hydroxylated alpha-Al2O3 (0001) carrying 15.3 × 10¹⁴ bridging OH/cm², band of the antisymmetric Si-C stretch of CH3 bonded to Si (mixed with the rock of CH3 bonded to Si; one mode per cell) at the reacting site after the step O-H* + SiMe2(NMe2)2 → O-SiMe2(NMe2)* + HNMe2, 1.4 nm² cell by r2SCAN+rVV10 (remark: the product may have lower forms) → ⟨d⟩ of the stretching bonds 1.873 Å, Cartesian spring constant between the bonded atoms along the internuclear axis 14.2 eV/Å², proportion of the band due to the named motion 37 %
Q³ α-cristobalite SiO2(101) surface (4.9 SiOH nm⁻²), band of the S-H stretch of SH bonded to Mo (one mode per cell) at the reacting site after the step O-MoCl4* + H2S → O-MoCl3(SH)* + HCl (earlier: MoCl5 binds at O-H and loses Cl as HCl), 1.6 nm² cell by PBEsol (remark: the product may have lower forms) → ⟨d⟩ of the stretching bonds 1.365 Å
amorphous InGaZnO4 with 6.9 OH per nm², band of the O-H stretch of OH bonded to two Zn (one mode per cell) at the reacting site before the step O-H* + Si(OEt)4 → O-Si(OEt)3* + EtOH, 1.2 nm² cell by PBEsol (remark: one small patch, and a learned potential made the glass) → ⟨d⟩ of the stretching bonds 0.971 Å
H-saturated Si(100)-2×1 (two H per dimer, one on each Si), band of the C-C stretch of CH3 bonded to C (mixed with the rock of CH3 bonded to C; skeletal bend at C bonded to three C and N; the highest in wavenumber of 3 such; 4 modes per cell) at the reacting site after the step Si-H* + Mo(NtBu)2(NMe2)2 → Si-Mo(NtBu)2(NMe2)* + HNMe2, 1.2 nm² cell by PBEsol (remark: the product may have lower forms) → ⟨d⟩ of the stretching bonds 1.531 Å
β-Si3N4(0001) with 6.0 NH2 and 6.0 NH per nm², band of the Si-N stretch of NH2 bonded to Si (mixed with the motion of the slab's own bonds; 5 modes per cell) at the reacting site before the step Ru(dmbd)(CO)3 → Ru(dmbd)(CO)2* + CO (dmbd = 2,3-dimethylbutadiene), 1.5 nm² cell by rev-vdW-DF2 → ⟨d⟩ of the stretching bonds 1.741 Å
clean Ru(0001), band of the Mo-O stretch of O bonded to Mo and Ru (one mode per cell) at the reacting site after the step MoO2Cl* → MoO2* + Cl* (earlier: MoO2Cl2 dissociates at its bond to Cl), 1.0 nm² cell by rev-vdW-DF2 (remark: the product may have lower forms) → ⟨d⟩ of the stretching bonds 1.816 Å
hydroxylated hexagonal La2O3(0001) surface with 10.0 OH/nm², band of the Mo-O stretch of O bonded to La and Mo (one mode per cell) at the reacting site after the step O-H* + MoO2Cl2 → O-MoO2Cl* + HCl, 1.2 nm² cell by r2SCAN+rVV10 (remark: one of several forms of this termination; the product may have lower forms) → ⟨d⟩ of the stretching bonds 1.749 Å, Cartesian spring constant between the bonded atoms along the internuclear axis 35.6 eV/Å², proportion of the band due to the named motion 64 %
hydroxylated monoclinic HfO2(-111) slab carrying 2.3 bridging and 2.3 terminal OH groups per square nanometer, band of the Al-O stretch of OH bonded to Al and Hf (mixed with the rock of CH2 bonded to Al and C; one mode per cell) at the reacting site after the step O-H* + AlEt3 → O-AlEt2* + C2H6, 1.3 nm² cell by PBEsol (remark: the product may have lower forms) → ⟨d⟩ of the stretching bonds 1.852 Å
clean (100) face of germanium with p(2×2)-ordered buckled dimers, band of the Ge-Cl stretch of Cl bonded to Ge (one mode per cell) at the reacting site before the step MoO2Cl* → MoO2* + Cl* (earlier: MoO2Cl2 dissociates at its bond to Cl), 1.3 nm² cell by rev-vdW-DF2 → ⟨d⟩ of the stretching bonds 2.219 Å
uncovered AlN(10-10), band of the symmetric N-C stretch of CH3 bonded to N (the higher in wavenumber of 2 such; 3 modes per cell) at the reacting site after the step Hf(NMe2)4 → Hf(NMe2)3* + NMe2*, 0.9 nm² cell by r2SCAN+rVV10 (remark: the product may have lower forms) → ⟨d⟩ of the stretching bonds 1.457 Å, Cartesian spring constant between the bonded atoms along the internuclear axis 18.9 eV/Å²
bare InAs(110), band of the Hf-Cl stretch of Cl bonded to Hf (the higher in wavenumber of 2 such; one mode per cell) at the reacting site after the step HfCl4 → HfCl3* + Cl*, 1.6 nm² cell by rev-vdW-DF2 (remark: the product may have lower forms) → ⟨d⟩ of the stretching bonds 2.298 Å
OH/4H-SiC(0001) (1 ML, Si on-top sites), band of the antisymmetric Hf-N stretch of N bonded to two C and Hf (mixed with the skeletal bend at N bonded to two C and Hf; rock of CH3 bonded to N; one mode per cell) at the reacting site after the step O-H* + Hf(NMe2)4 → O-Hf(NMe2)3* + HNMe2, 1.0 nm² cell by rev-vdW-DF2 (remark: an idealized termination; the product may have lower forms) → ⟨d⟩ of the stretching bonds 2.081 Å
clean Ir(111), band of the symmetric Ir-Si stretch of SiH bonded to three Ir (one mode per cell) at the reacting site after the step SiH3* → SiH2* + H* (earlier: SiH4 dissociates at its bond to H), 1.0 nm² cell by rev-vdW-DF2 (remark: one H had left the Si atom beforehand, which the equation doesn't show; the product may have lower forms) → ⟨d⟩ of the stretching bonds 2.330 Å
hydroxylated (0001) surface of wurtzite ZnO with 5.6 bridging OH groups per nm², band of the O-H stretch of OH bonded to three Zn (3 modes per cell) at the reacting site before the step O-H* + HfCl4 → O-HfCl3* + HCl, 1.1 nm² cell by r2SCAN+rVV10 (remark: the slab has an unscreened polarization field) → ⟨d⟩ of the stretching bonds 0.961 Å, Cartesian spring constant between the bonded atoms along the internuclear axis 50.1 eV/Å²
Si0.5Ge0.5(100) with OH at each dimer's Si site and H at its Ge site, arranged on alternate sides of the dimer row, band of the symmetric Si-C stretch of CH3 bonded to Si (mixed with the symmetric Si-O stretch of O bonded to two Si; the higher in wavenumber of 2 such; one mode per cell) at the reacting site after the step O-H* + SiMe3(NMe2) → O-SiMe3* + HNMe2, 1.2 nm² cell by r2SCAN+rVV10 (remark: one random arrangement of the alloy; the product may have lower forms) → ⟨d⟩ of the stretching bonds 1.866 Å, Cartesian spring constant between the bonded atoms along the internuclear axis 14.6 eV/Å², proportion of the band due to the named motion 51 %
GaN(10-10), with one NH2 on each top Ga and one H on each top N, band of the antisymmetric Hf-Cl stretch of Cl bonded to Hf (mixed with the skeletal bend at Ga bonded to four N; one mode per cell) at the reacting site after the step N-H* + HfCl4 → N-HfCl3* + HCl, 1.0 nm² cell by PBEsol (remark: the product may have lower forms) → ⟨d⟩ of the stretching bonds 2.442 Å